## α-Al2O3(1-102) fluorinated to 8.2 terminal F and 8.2 bridging F per nm², etch step *AlF + *O + HF(g) + HF(g) → *AlF-F + *O-H + HF(g), where F is shared with Al (HF splitting its H-F bond over AlF and O, with a second HF as the proton's relay), at a site with one Al that starts bonded to O at 1.83, O at 1.85, O at 1.88, O at 1.94, O at 2.00 and F at 1.93 Å, 1.22 nm² cell
HSE06-D3(BJ)//r²SCAN+rVV10 results
remark: the surface is metastable, as it has a lower form
theoretical HOMO–LUMO gap of the thin slab before the step, including surface states: 7.52 eV
E_HOMO (slab, before reaction, vs. vacuum): -12.47 eV
slab conduction band minimum (CBM) including surface states, relative to vacuum, before reaction: -4.95 eV

## the gas-phase addition MoO2Cl2 + H2S → MoO(OH)(SH)Cl2
transition-state theory with Eckart tunneling on PBE0-D3(BJ)//ωB97X-D3(BJ) results
remark: not checked against measurements; may be far slower at low pressure
log10 of the high-pressure-limit rate constant (cm³ molecule⁻¹ s⁻¹) at 100 °C: -23.4
log10 of the high-pressure-limit rate constant (cm³ molecule⁻¹ s⁻¹) at 200 °C: -21.5
log10 of the high-pressure-limit rate constant (cm³ molecule⁻¹ s⁻¹) at 300 °C: -20.1
log10 of the high-pressure-limit rate constant (cm³ molecule⁻¹ s⁻¹) at 400 °C: -19.1

## diamond cubic Si in Fd-3m, Bi on Si's site next to interstitial N, charge +1, spin 1/2, about Cs symmetry, nucleus: Si with 4 Si at 2.36 Å, 9.56 Å from the atom with the most spin
HSE06 results
remark: sensitive to the k-mesh; the isotropic part lacks core polarization
²⁹Si Fermi contact term: -17.9 MHz
anisotropic ²⁹Si hyperfine constant b (A∥ = a + 2b): -2.05 MHz

## hydroxylated ZrO2(001) of the monoclinic phase, with 7.5 bridging OH groups per nm², reaction O-Ti(NMe2)3* + H2O → O-Ti(NMe2)2(OH)* + HNMe2 (co-reactant's ligand exchange; following O-H* + Ti(NMe2)4 → O-Ti(NMe2)3* + HNMe2; the grafted Ti is bonded to two O and one OH of the surface), 1.07 nm² supercell
r²SCAN+rVV10 results
remark: not checked against measurements
pre-reaction adsorption energy (negative = energetically favorable): -0.91 eV
energy of the separated products relative to the separated reactants: -0.58 eV
E_rxn at the preferred site among those considered (non-interacting reactants to non-interacting products): -0.86 eV
reaction energy ΔEr before product desorption, referenced to the separated reactants: -1.61 eV
ΔE for desorption of the volatile product: 1.04 eV

## clean Si0.25Ge0.75(001) with the 2×1 reconstruction, band of the Si-Si stretch of SiH3 bonded to Si (mixed with the motion of the slab's own bonds; one mode per cell) at the reacting site after the step Si2H6(g) → Si2H5* + H* (at the two atoms of one dimer (bare Si and bare Si)), cell area 2.5 nm²
PBEsol results
remark: not checked against measurements; the product may have lower forms
out-of-plane IR intensity per cell: 0.1 km/mol

## galena (PbS) in Fm-3m, interstitial Ru
r²SCAN+rVV10 with HSE06 band edges results
remark: a lower state may be missing; a further charge may be stable; this method missed its lab check
lowest thermodynamically stable charge state: 0.00 e

## monolayer Ga2SeTe2 in the α-In2Se3 structure with atomic sequence Se–Ga–Te–Ga–Te from bottom to top, the polar form is the one with its fourfold metal below, in a form with both metals fourfold, on its own relaxed lattice
r²SCAN+rVV10 results
remark: not checked against measurements; rough, as the gap is nearly or fully closed; the gap closes away from the polar form, so it's sensitive to the k-mesh; the polar form is unstable
total-energy difference E − E(polar): -91.35 meV per 5-atom cell

## initially bare tetragonal SrTiO3(001), SrO-ended, after replacing 7.4 O per nm² by S, 1.21 nm² surface cell
r²SCAN+rVV10 results
remark: a rebuilt layer, which a real surface needn't reach; from a provisional projection
pre-modification mean ICOHP of the back bonds to O that survive, at surface Sr that becomes bonded to 4 added S: -0.56 eV
final-state average ICOHP of the unbroken back bonds to O of surface Sr atoms having 4 added S neighbours: -0.44 eV

## vacancy-compensated Lu-doped Pca2₁ Hf0.5Zr0.5O2, Lu on 6.25% of cation sites and vacancies on 1.56% of O sites, epitaxially strained to the (001) plane of the polar phase at 0% biaxial strain, in its own lowest-energy orientation, single Hf15Zr15Lu2O63 SQS
r2SCAN results
remark: not checked against measurements
minimum pseudocubic lattice parameter: 5.062 Å
intermediate pseudocubic lattice constant: 5.101 Å
max(apc, bpc, cpc): 5.272 Å

## near-interface Si dangling bond with three C back-bonds at SiO2 on both polar faces of 4H-SiC, in model 3, 0.6 Å into the 4H-SiC from interface 1, the Si face, (0001), of 4H-SiC against SiO2, total charge 0, reaction: Si• + HF → Si-F + H
r²SCAN+rVV10 results
remark: one path at one site in one model; the released atom ends up bonded, not free; not checked against measurements
forward reaction barrier: 1.02 eV
reverse barrier: 3.71 eV
ΔE_rxn: -2.68 eV

## Hf at the Cu(111)/TiN(111) coincidence interface with Ti-terminated TiN, 1 solute per 0.66 nm², 4:3 surface unit cell match, twist angle 30°, TiN strain -2.4% and -2.4%
PBEsol results
remark: not checked against measurements; an idealized interface, with no sites tried inside the TiN
minimum segregation energy over all sites, relative to a substitutional site in bulk Cu (negative if bound): -0.01 eV

## 4-atom In cluster on θ-TaN(0001) with a full layer of NH in the sites of the next N, without surface reaction
r²SCAN+rVV10 results
remark: this method missed its lab check; the program warned about an electronic state; the slab's magnetism may be an artefact; an idealized termination
energy of the heaped or upright form relative to the flat-lying form: -0.01 eV

## surface reaction N(CH3)2* → CH3NCH2* + H* on aluminum-terminated D023-ZrAl3(110)
RPBE//rev-vdW-DF2 results
remark: not checked against measurements
reaction energy for separately adsorbed reactants and products: 1.18 eV

## shorted parallel-plate capacitor made of (0001)-oriented WZ ZnO and (111)-oriented, vanadium-terminated VN electrodes, thickness 8 cation planes, NaCl-type VN strained to the film, monodomain
r²SCAN+rVV10 results
remark: not checked against measurements; an electrode reconstructed; an interface reacted
mid-film ε⊥ (vs. bulk clamped to the film's in-plane lattice): 0.4 %

## free-standing 2H-MoTe2 ML with W at one Mo site and an H atom adsorbed beside it
rev-vdW-DF2 results
remark: the same atoms are lower as another defect; such values missed their lab check
(+/0) charge transition level above the VBM: 0.70 eV
donor ionization energy (+/0): 0.41 eV
ε(+1/0) − E_vac: -4.38 eV
acceptor ionization energy (0/-): 1.01 eV
(0/-) charge transition level below the CBM: 0.09 eV
ε(0/-1) − E_vac: -4.07 eV

## transition-state structure for Cl diffusing into IrSi(011) (Si termination), axes b < a < c, 1.3 Cl atoms/nm², between its most stable site up to 2.15 Å deep and that 2.15 to 4.3 Å deep
rev-vdW-DF2 results
remark: a whole plane shifted sideways, so it may depend on the slab's size; the saddle leads to a state with a displaced host atom
maximal displacement magnitude among host atoms: 1.07 Å
energy cost of distorting the host lattice: 4.75 eV

## diamond (Fd-3m) with 1.56% of the C atoms replaced by Ga (2.8×10²¹ cm⁻³), neutral dopants in a periodic supercell, undoped r2SCAN lattice parameters
r2SCAN results
direction-averaged linear strain of the lattice at zero stress: 1.007 %
linear lattice dilation per unit dopant density: 3.63 Å³

## bare NiO(100) surface, ligand transfer O* + Hacac → O-H* + acac*, which hands acac to a top Ni atom (originally bonded to 5 O), 1.38 nm² surface cell
rev-vdW-DF2//r²SCAN+rVV10 results
remark: not checked against measurements
adsorption energy of the reactant in the initial state, negative when bound: -1.02 eV
reaction energy ΔEr from the isolated reactants to the product: -0.95 eV

## rock salt AlN with In on 16.7% of the cation sites and Y on 16.7% of the cation sites, stress-free, one quasi-random Al32In8Y8N48 cell
HSE06 on r²SCAN+rVV10 geometries results
remark: the same calculation in r2SCAN+rVV10 missed its lab check
ΔE relative to wurtzite: 394.9 meV per formula unit

## splitting of surface-bound CH3CH2OH into surface-bound CH2CH2OH and H on the molybdenum (110) surface already carrying 2.3 ethylcyclopentadienyl ligands per square nanometer, surface cell area 1.75 nm²
RPBE//rev-vdW-DF2 results
remark: not checked against measurements
reaction energy for separately adsorbed reactants and products: 0.92 eV

## baddeleyite-type HfO2, F–Nb complex (F_O–Nb_Hf), charge-state-specific ground-state geometry
r2SCAN results
remark: not checked against measurements
relaxation volume of the defect with charge +1, electron chemical potential at the VBM: -1.4 Å³
relaxation volume for q = +1, EF at the CBM: -0.5 Å³

## beta-Ga2O3, Mg–S complex (Mg_Ga–S_O), charge 0, spin 1/2, on the O site with 3 Ga at a mean 1.91 Å and the Ga site with 6 O at a mean 2.00 Å, about C1 symmetry, nucleus: Ga with 6 O at 1.92 to 2.07 Å, 3.19 Å from the atom with the most spin
r²SCAN on HSE06 geometries results
remark: this charge is never the stable one; the isotropic part lacks core polarization; in a test radical the isotropic part was over 25% off the all-electron value
gallium-69 contact hyperfine constant: -23.8 MHz
anisotropic part (A∥ − a_iso)/2 of the ⁶⁹Ga hyperfine interaction: -0.51 MHz

## low quartz SiO2(10-10) with 7.6 vicinal hydroxyls per nm², Al atom (bonded to 3 C, and to O of the surface) of intact adsorbed AlMe3, adsorption density 0.76 nm⁻²
PBEsol ΔSCF on r²SCAN+rVV10 geometries results
remark: its lab check passed, but had no case like this; its calibration, in a metal, may not carry over
EB(Al 2p3/2) (adsorbate-free surface E_vac = 0, calibrated to one experimental line): 77.90 eV

## InP, Pt-on-In substitution (Pt_In), charge +1, spin 1, about Cs symmetry, nucleus: Pt with 4 P at 2.32 to 2.36 Å, part of the defect and with the most spin
r²SCAN on HSE06 geometries results
remark: transition-metal guests' couplings missed their lab check; the ground state is unsure; much of the isotropic part may be the PAW potential's error; the orbital term is left out, and may be large; in a test radical the isotropic part was over 25% off the all-electron value
isotropic ¹⁹⁵Pt hyperfine coupling constant A_iso: -401 MHz

## outward diffusion of O at the Ni-terminated δ-Ni2Si(100) surface, in the b < a < c setting, O surface density 1.9 atoms/nm², from the most stable site in the top 2.15 Å to the most stable adsorbed site
r²SCAN+rVV10 + harmonic transition-state theory on rescaled rev-vdW-DF2 geometries and vibrations results
remark: not checked against measurements; a whole plane shifted sideways, so it may depend on the slab's size
log10 of the rate coefficient in 1/s at 200 °C: 10.5
log10 of the rate coefficient in 1/s at 300 °C: 10.9
log10 of the rate coefficient in 1/s at 400 °C: 11.3

## non-crystalline In-Zn oxide of metal composition In:Zn = 1:3, O atom (neighbours Zn at 1.98 Å (which has 4 O), Zn at 2.05 Å (4 O), In at 2.09 Å (4 O), In at 2.25 Å (6 O); 1.72 Å from the defect) at an O vacancy holding one H (charge 0; as H on metal; the missing O was bonded to 2 In and 2 Zn; nearest metals In at 2.0 Å, Zn at 2.1 Å, Zn at 2.3 Å, In at 2.6 Å and Zn at 2.7 Å)
LAK on r²SCAN geometries results
remark: a learned potential made the glass; it may ionize in a larger cell; this form is never the stable one in HSE06
s-like net spin within the atom's PAW radius: 0.007 electrons
l = 1 projected spin population in the atom's PAW augmentation sphere: 0.056 electrons

## AlN, S–S complex (S_N–S_N), charge -1, spin 1/2, about Cs symmetry, nucleus: Al with 3 N at 1.89 to 1.90 Å and 1 S at 2.25 Å, with the most spin
HSE06 results
quadrupole coupling constant CQ(²⁷Al): 2.30 MHz
EFG asymmetry (Vxx − Vyy)/Vzz: 0.15
net spin within the atom's Voronoi cell: 0.299 electrons
spin-up minus spin-down s occupation in the atom's PAW sphere: 0.032 electrons
local p-channel spin population (PAW-sphere projection): 0.070 electrons
d contribution to the site's PAW-sphere spin magnetisation: 0.024 electrons

## amorphous In-Ga-Zn-O (In:Ga:Zn = 2:1:1), O atom (bonded to 1 In, 1 Ga and 1 Zn; 3.94 Å from the defect) at an O vacancy (charge +2; the missing O was bonded to 1 In and 2 Ga; nearest metals Ga at 1.7 Å, Ga at 2.2 Å, In at 2.3 Å, Zn at 3.1 Å and In at 3.3 Å)
r2SCAN results
remark: such values missed their lab check; a learned potential made the glass; includes a lasting rearrangement of the glass
¹⁷O C_Q: 5.96 MHz
electric-field-gradient (EFG) asymmetry η: 0.59

## non-crystalline In-Zn oxide of metal composition In:Zn = 1:5, O atom (bonded to 1 In and 3 Zn; 3.43 Å from the defect) at interstitial H (charge +1; as a hydroxyl; nearest metals Zn at 2.3 Å, Zn at 2.4 Å, Zn at 2.8 Å, Zn at 2.8 Å and Zn at 2.8 Å)
LAK on r²SCAN geometries results
remark: such values missed their lab check; a learned potential made the glass; the sign means little, as η is near 1
¹⁷O C_Q: 2.34 MHz

## the reaction Cu(hfac)2(g) + N2H4(g) → Cu(s) + 2 Hhfac(g) + NHNH(g), Hhfac: hexafluoroacetylacetone (enol), hfac: hexafluoroacetylacetonate
ωB97M-V with measured sublimation enthalpies results
remark: this method missed its lab check
enthalpy of reaction at 298 K: 0.50 eV

## polar orthorhombic (Pca21) HfO2 with Ca on 6.25% of the cation sites and compensating vacancies on 3.12% of the O sites, clamped to the polar phase's (001) plane at -2% biaxial strain, in its own lowest orientation, one quasi-random Hf30Ca2O62 cell
r2SCAN results
remark: not checked against measurements
relative energy (polar Pca2_1 film = 0): -24.4 meV per formula unit

## ZnO, Ag–Si complex (Ag_Zn–Si_Zn), charge +2, spin 1/2, about C1 symmetry, nucleus: Zn with 4 O at 1.96 to 2.02 Å, 2.95 Å from the atom with the most spin
DD-PBE0 on HSE06 geometries results
remark: the isotropic part lacks core polarization
⁶⁷Zn Fermi contact parameter a: -5.91 MHz
b(⁶⁷Zn) (hyperfine convention A∥ = a + 2b): -0.86 MHz